DD-PBE0 on HSE06 geometries predicts that the nitrogen vacancy (V_N) in wurtzite GaN [P63mc] (q = 0, S = 1/2, approximate Cs symmetry) has a total spin population on the Ga atoms of 0.65 electrons and a total spin population on the N atoms of 0.35 electrons.